Computed values

crystal & symmetry & system & theory & remark & energy relative to the ferromagnetic start [meV per Fe atom] \\
\hline
CsFe₂SiAs & I4mm, tetragonal & spins antiparallel between neighbouring (110) planes & SCAN & doubtful: it includes the strain energy of another functional's geometry & 34.63 \\
rhombohedral LaFeO₃ & R-3c, rhombohedral & spin-restricted & WC & doubtful: it includes the strain energy of another functional's geometry & 563.5 \\
cubic BaFeO3 & Pm-3m & no spin & DFT-LDA & - & 804.6 \\
SbFeO3 & R3c & no spin & PW91 & doubtful: it includes the strain energy of another functional's geometry & 147.8 \\